Calculated properties

Formula, Space group, Functional, Remark, Compression modulus [GPa]
orthorhombic V5MnRu6, "Cmmm, No. 65", PET-OMat-S (machine-learned potential), not the ground state, 230
IrRh4, R-3m, PET-OMAD-S (machine-learned potential), -, 295
rhombohedral Pb4CdSTe4, "R-3m, No. 166", PET-OMAD-S (machine-learned potential), -, 45
orthorhombic Fe5Pt4Ni7, "Pmmm, No. 47", r2SCAN, -, 210
Mg4Hf4Cu3AgZn4, P-43m, PET-OMat-S (machine-learned potential), -, 94
trigonal VMoC, "P3m1, No. 156", SevenNet-l3i5 (machine-learned potential), -, 203
orthorhombic LaZnGe2, "Cmcm, No. 63", SevenNet-l3i5 (machine-learned potential), -, 73
monoclinic Ti4CN3, "P2/c, No. 13", MACE-MPA-0 (machine-learned potential), -, 275
tetragonal LaHfRh2, "P4/mmm, No. 123", PBEsol, -, 132
orthorhombic Sc3RuGa2Al2Zn, "Amm2, No. 38", r2SCAN, -, 102
tetragonal Ti6C2N, "P42/mnm, No. 136", PBEsol, -, 204
tetragonal CsF2, "I4/mmm, No. 139", r2SCAN, -, 22
orthorhombic SnSi2Ge3, "Cmc21, No. 36", SevenNet-0 (machine-learned potential), -, 60
tetragonal Ti3W2Zn, "P4/mmm, No. 123", PET-OMat-S (machine-learned potential), -, 139
orthorhombic ordered AlP0.2As0.8, "Imm2, No. 44", PET-MAD-S 1.6 (machine-learned potential), -, 70
tetragonal Ta2Mo5, "I4/mmm, No. 139", EAM (force field), -, 242